Calculated properties

| compound | symmetry | case | theory | remark | result |
|---|---|---|---|---|---|
| reaction Ir(CH₂CHCH₂)₃(g) + 3/2 CH₃OH(g) → Ir(s) + 3 CH₃CHCH₂(g) + 3/2 HCHO(g) | - | - | RPBE//rev-vdW-DF2 | this method missed its lab check, putting depositions too far uphill | electronic reaction energy -1.02 eV; reaction free energy with each gas at 1 bar (200 °C) -2.99 eV; reaction free energy with each gas at 1 bar (300 °C) -3.36 eV; reaction free energy with each gas at 1 bar (400 °C) -3.73 eV |
| cluster of 2 Ru atoms on Si(111) with each top Si atom bonded to one CH₃ | - | unreacted with the surface | rev-vdW-DF2 | the same calculation in r2SCAN+rVV10 missed its lab check; an atom lies within the surface; may include a change of the surface itself; the lowest form lies wholly beneath the top layer; the two forms lie at unlike depths, so it's no preference of shape; the flat form isn't level | energy of the heaped or upright form less the flat-lying form 6.84 eV |
| an extra Ir atom in organosilicate glass (SiCOH) with CH2 as a quarter of its bridges | - | charge -1, mean over cells' lowest sites | DFT (r2SCAN) | this method missed its lab check; the glass is a bond-switching model | distance from Ir to its nearest atom 1.92 Å |
| the aqueous cleavage of the Ti-N bond of Ti(OH)3-NHTi(OH)3 (a cluster model of the oxidised surface of a nitride of Ti) by two HF | - | 3 further explicit waters, etchant at 1 mol/L, its parts already together, a path on which the metal first binds the new group | PBE0-D3(BJ)/SMD//B3LYP-D4 | this method missed its lab check; the change with temperature is unreliable; the metal has fewer neighbors than in many solids, so may react far more easily than its film; the metal may hold too few waters; ωB97M-V's barriers on metals are below measured ones; forms with a further bridge, which can be much lower, were left out | log10 of the Eyring rate per bond in s⁻¹ (80 °C, 1 mol/L of preassociated etchant) 7.9 |
| NiAl | Pm-3m | under a constant hydrostatic pressure of 4 GPa, in shear on (110) along [001], other stresses relaxed, stress and strain counted from the hydrostatic state | DFT (r2SCAN) | past the first instability in r2SCAN | volume change (at 21% shear strain) 2.9 %; volume change (at 24.5% shear strain) 3.8 %; volume change (at 28% shear strain) 4.7 %; volume change (at 31.5% shear strain) 5.7 % |
| (100)-oriented freestanding β-Ga₂O₃ (C2/m) film 6 cation layers thick | - | indexed on a 12.2 × 3.0 × 5.8 Å cell, 2×1 cell, bare, doped with 1 Sc for Ga per 35 Å² cell, dopants in the second cation layer | LDA on r2SCAN+rVV10 geometries | the same calculation in r2SCAN+rVV10 missed its lab check | segregation energy from the film's middle (negative if favorable) -0.052 eV per Sc |
| surface reaction CH₂CCHCHCHCCH_ads → CHCCHCHCHCCH_ads + H_ads on single-crystal Rh(100) | - | - | harmonic transition-state theory on RPBE//rev-vdW-DF2 | - | log10 of the forward rate constant in s⁻¹ (200 °C) 10.9; log10 of the forward rate constant in s⁻¹ (300 °C) 11.3; log10 of the forward rate constant in s⁻¹ (400 °C) 11.6; log10 of the backward rate constant in s⁻¹ (300 °C, per site at unit coverages) 7.1; log10 of the reaction probability per collision from the gas (300 °C) 0.0 |
| Cl:CdSe in the wurtzite (P6₃mc) structure at [Cl] = 2.4×10²⁰ cm⁻³, i.e. 1.39% of the Se sites | - | periodic array of neutral dopants, at the undoped r2SCAN+rVV10 lattice, no spin-orbit coupling | LAK on r2SCAN geometries | not checked against measurements | dopant scattering potential for electrons (rms matrix element times cell volume, between states 0.30 Å⁻¹ apart and 0.56 eV from the band edge) 170 eV Å³ |
| atomic H adsorbed on Si-terminated CoSi2(111) precovered with 0.7 iPr-dad per nm² | - | 1.49 nm² cell, iPr-dad: 1,4-diisopropyl-1,4-diazabutadiene | rev-vdW-DF2 | - | net Bader charge on the adsorbate -0.39 e; work function change on adsorption -0.04 eV; highest harmonic wavenumber of the adsorbate 1516 cm-1 |
| vacuum-separated Hf₀.₅Zr₀.₅O₂ (001) slab containing 6 cation planes and constructed from the non-centrosymmetric orthorhombic structure (space group Pca2_1) | - | polar axis c, Hf and Zr in alternate planes, 1×2 cell, with 1 × (F⁻ added on the positive face and O replaced by F on the negative face) per 53 Å² cell | HSE06 on r2SCAN+rVV10 geometries | not checked against measurements; includes the effect of the field from its faces' net charge; rough, as the bare film leaves this phase | energy change from the bare film (per pair of charges put on the faces, taking up HF and giving off H2O, negative if favorable) -0.078 eV |
| β-Ga₂O₃ | - | nitrogen replacing oxygen, charge 0, at a 3-fold site of O, Cs symmetry | HSE06 at r2SCAN's lattice | - | mean distance from N to 3 Ga neighbours (for the defect's N) 1.905 Å |
| the reaction MoF5* → MoF4* + F* on Mo(110) precovered with 7.1 CH3 per nm² | - | 1.12 nm² cell | RPBE//rev-vdW-DF2 | the layer rearranges into a higher form than its reference, and a lower one may exist; the barrier may be too high, as the path starts above the reactants' lowest state | activation barrier from the adsorbed reactant 0.63 eV |